Calculated properties

Within r2SCAN, vanadium replacing Al in TiAl3 (I4/mmm) (most stable of the symmetry-inequivalent sites) is found to have a V Bader charge of 0.06 e, a local magnetic moment on V of 0 μB, a defect relaxation volume of -1.8 Å³, a closest V-Ti contact of 2.72 angstrom and a closest V-Al contact of 2.84 angstrom. The band of the torsion of OH bonded to Hf (mixed with the Hf-O stretch of OH bonded to Hf; one mode per cell) at the reacting site before the step OH* + MeSO3H → O3SMe* + H2O on hydroxylated (-111)-oriented monoclinic HfO2 surface with 2.3 × 10¹⁴ terminal and 2.3 × 10¹⁴ bridging OH per cm² (cell covering 1.3 square nanometres) was studied in PBEsol (remark: not checked against measurements), where its infrared band strength per cell for out-of-plane polarisation equals 39 km/mol. Within HSE06 on r²SCAN geometries, an O atom (bonded to 2 In, 1 Ga and 1 Zn at 1.94 to 2.42 Å) in a-InGaZnO (In:Ga:Zn = 2:1:3) (melt-quench model no. 4, without defects) (remark: such values missed their lab check; a learned potential made the glass) is found to have a ¹⁷O quadrupolar coupling constant C_Q of 2.17 MHz. An O atom (bonded to 4 In; 1.82 Å from the defect) at an O vacancy holding two H (charge +2; as one H on metal and a hydroxyl; the missing O was bonded to 3 In; nearest metals In at 2.2 Å, In at 2.3 Å, In at 2.4 Å, In at 3.2 Å and In at 3.2 Å) in In2O3 (amorphous) was studied in LAK on r²SCAN geometries (remark: such values missed their lab check; a learned potential made the glass), where its ¹⁷O quadrupolar coupling constant C_Q equals -2.83 MHz.